First-principles data

Formula & Space group & Case & Theory & Remark & Result \\
\hline
[Fe(C$_6$H$_6$NO$_6$)(H$_2$O)$_2$]⁰(aq) & - & distorted octahedral, sextet, ligand bound by 1 amine N and 3 carboxyl O; ligand, in any protonation state: nitrilotriacetate & B3LYP-D4/C-PCM with no outer waters & - & minimum Fe–O_carboxyl bond distance 1.969 Å; d$_{max}$(Fe–O_carboxyl) 1.974 Å; bond distance between the iron centre and the ligand's amine N atom 2.241 Å; shortest bond distance between iron and an aqua ligand 2.082 Å; longest Fe–O(aqua) distance 2.119 Å \\
2H-MoS$_2$ & - & complex of a Cl atom occupying a S lattice site and a N atom occupying a S lattice site, 2H polytype, at the measured lattice, charge -1, Cs symmetry & DFT-PBEsol & - & mean N–Mo distance (defect N to 3 Mo neighbours) 1.983 Å \\
O vacancy near the interface of SiO2 on Si3N4 (model 2) & - & 4.2 Å into the amorphous SiO2 from interface 1, at a site bonded to 2 Si & TASK & one site in one model; a metastable level in HSE06; the same calculation in HSE06 missed its lab check & +2/+1 trap level above the valence band edge of amorphous Si$_3$N$_4$ 0.59 eV \\
hydroxylated monoclinic HfO2(-111), with 2.3 terminal OH and 2.3 bridging OH per nm², after 4.6 exchanges per nm² of OH for F & - & one impact of a neutral 50 eV Ar atom, incident along the normal, aimed at a point 0.1 Å from the highest Hf atom, on a line that passes 1.88 Å from F 0.6 Å above the top and 0.10 Å from Hf 0.4 Å below the top, slab at 0 K & r2SCAN molecular dynamics & not checked against measurements; the pseudopotentials make the closest collision's repulsion too high; one trajectory, not a mean & Ar kinetic energy after reflection 21.66 eV; percentage of initial kinetic energy retained by the reflected argon 43.3 %; Ar reflection angle (from the surface normal) 9 degrees; θ$_{scat}$ of reflected Ar (measured from the incident direction) 171 degrees \\
cubic MgZn$_3$Se$_4$ & P-43m, No. 215 & Cr interstitial, an ordered alloy & DD-RSH-CAM & a lower state may be missing; less sure for a partly filled d or f shell; this method missed its lab check & ε(+2/+1) − E$_v$ 1.50 eV; E$_c$ − ε(+2/+1) 1.88 eV \\
TaN & P-6m2 & Br trapped at a vacancy of N, Br next to 6 Ta and 8 N & r2SCAN+rVV10 on rescaled r2SCAN geometries & not checked against measurements; the small cell strains the interstitial, raising its energy & binding energy E$_b$ between the vacancy and the Br interstitial (zero-point vibrations omitted, positive if binding is favourable) 8.68 eV; zero-point-corrected vacancy binding energy E$_{bind}$ of interstitial Br (ZPE from r2SCAN, positive when binding is favorable) 8.68 eV \\
GaSb & F-43m & recoiling Ga atom, bonded to 4 Sb, 144-atom cell at 0 K, kicked along [-1 1 0.2], 43° from pointing at a bonded neighbour, on a line that passes 0.6 Å from the Ga atom 4.3 Å ahead, one trajectory after a recoil of 7.57 eV & r2SCAN molecular dynamics & - & PKA displacement at t = 650.42 fs 5.42 Å \\
Ga on Al's site near the interface of amorphous Al2O3 on amorphous InGa3Zn2O8 & - & 0.3 Å into the amorphous Al2O3 from interface 2, at a site bonded to 4 O & TASK & one site in one model; one charge is only metastable; the glass itself may hold the carrier; involves a charge at which the stack's own anions bond to each other; the same calculation in HSE06 missed its lab check & +2/+1 trap level above the valence band edge of amorphous InGa$_3$Zn$_2$O$_8$ 0.00 eV; +2/0 trap level above the valence band edge of amorphous InGa$_3$Zn$_2$O$_8$ -0.07 eV \\
AlN (wurtzite), Y content 8.33% of cation sites & - & (0001) film at +2% biaxial strain, one quasi-random Al44Y4N48 cell, uniform polarization reversal through the layered hexagonal structure & DFT (LDA) & the same calculation in r2SCAN+rVV10 missed its lab check; real films switch at far lower fields & intrinsic coercive field from the maximum slope of the switching path, forward 24.5 MV/cm; homogeneous-switching coercive field from the path's steepest slope, backward 24.5 MV/cm \\
bare Ge(100), with buckled dimers (p(2×2)) & - & Cl atom (bonded to Ta; Cl-Ta 2.33 Å; one of 3 alike) of intact adsorbed TaCl5, coverage 0.78 per nm² & r2SCAN on r2SCAN+rVV10 geometries & less sure, as electrons probably drifted into a level that the hole pulls down & Bader charge on core-ionised Cl, counting the hole's positive charge 0.04 e; adsorbate's uptake of Bader electrons in response to core ionisation (overstates the charge transfer) 0.29 \\
bare (10-10) face of beta-Si$_3$N$_4$ & - & surface N atom (bonded to 4 Si; 1.9 Å below the adsorbate-free surface's top heavy atom; one of 2 alike) beside reacted InMe3 (split into CH3In (on N) and 2 × CH3 (on Si)), coverage 0.76 per nm² & r2SCAN+rVV10 & other products may be lower & smallest bond length d(N–Si) 1.83 Å; N-Si bond length (max) 2.15 Å \\
SiO$_2$ on polar-face GaN & - & O atom (bonded to 2 Si at 1.56 to 1.66 Å with an angle of 168°; 2.4 Å from the defect's centre; 3.2 Å into the amorphous SiO2 from the interface at the Ga face (0001) of GaN) at an O vacancy (charge +2; 2.5 Å into the amorphous SiO2 from the interface at the Ga face (0001) of GaN) in a stack & PBEsol ΔSCF on HSE06 geometries & atoms' shifts narrowly missed their lab check; one small model of the interface; a bond of the stack has broken; this charge may be bound only by the small cell & O 1s core-level shift (CLS) referenced to the same atom in the defect-free cell 2.18 eV; O 1s initial-state shift referenced to the same atom without the defect 2.29 eV; final-state contribution to the O 1s core-level shift relative to the same atom without the defect -0.11 eV \\
single He atom inserted into amorphous Ru$_{50}$Ta$_{50}$ & - & in one cell, at the highest saddle of the easiest endless path, with nearby atoms Ta 2.00, Ta 2.01, Ta 2.25, Ta 2.36, Ta 2.53 Å away & DFT-r2SCAN & a learned potential made the glass; no mode is imaginary here, as the unstable one also moves the host & ν$_{min}$ of the three He modes (host fixed) 110 cm⁻¹; second-highest of the three vibrational frequencies of He in the frozen host 389 cm⁻¹; He vibrational frequency (frozen host, highest of three modes) 549 cm⁻¹ \\
cubic Mg$_3$CdTe$_4$ & P-43m, No. 215 & La atom occupying a Mg lattice site, an ordered alloy & r2SCAN+rVV10 & - & number of singly occupied orbitals in the +1 charge state 0.0; number of singly occupied orbitals in the 0 charge state 1 \\
a rearranged form of bare C54-TiSi2(001), after adsorbing 23.0 F per nm² & - & 1.57 nm² cell & r2SCAN+rVV10 & a rebuilt layer, which a real surface needn't reach; r2SCAN+rVV10's magnetism here may be an artefact & initial mean Bader charge of surface Si later bonded to 3 added F -0.29 e; initial mean bond distance to back-bonded Si neighbours, intact bonds, for surface Si that takes up 3 added F 2.313 Å; final mean length of surviving Si–Si back bonds at surface Si coordinated by 3 added F 2.305 Å \\
α-cristobalite SiO$_2$(101) slab terminated by 4.9 single Si–OH groups per nm² of surface & - & etch step (*O)SnF3 + H2O(g) → *OH + SnF3(OH)(g) (H2O breaking the last Sn-O back bond; once the site has reacted with 2 HF; Sn in place of the reacting Si atom; the site also has a dative bond to *OH), 1.63 nm² cell & rev-vdW-DF2//r2SCAN+rVV10 & r2SCAN+rVV10 missed its lab check on barriers; a higher saddle may lie on the way; other bonds change too; the saddle may be that of another motion & E$_{act}$ (adsorbed reactants → TS) 0.81 eV; energy of the transition state with respect to the infinitely separated reactants -0.17 eV; E$_a$,rev (from an intermediate) 0.53 eV \\